Crystal, Space group, Functional, Enthalpy of formation [eV atom⁻¹]
Zn3Ni4Fe, No. 123, DFT (r2SCAN), -0.2